Simulation summary

| crystal | space group | method | excess of the least direct gap over the band gap by DD-r2SCANH [eV] |
|---|---|---|---|
| Li2O | Fm-3m | DD-r2SCANH | 0.53 |
| InTaO4 | I41md | DD-r2SCANH with spin-orbit coupling | 0.00 |
| CdO2Sr | R-3m | DD-r2SCANH with spin-orbit coupling | 0.54 |
| chalcopyrite ZnSiP2 | I-42d | DD-r2SCANH with spin-orbit coupling | 0.00 |
| Cs2In2O3 | Pnc2 | DD-r2SCANH with spin-orbit coupling | 0.00 |
| RbSi$_{3}$As$_{3}$ | Pmn2$_{1}$ | DD-r2SCANH with spin-orbit coupling | 0.01 |
| Mg2Si2As3P | C2 | DD-r2SCANH with spin-orbit coupling | 0.00 |
| Rb$_{4}$CaO$_{3}$ | Cc | DD-r2SCANH with spin-orbit coupling | 0.08 |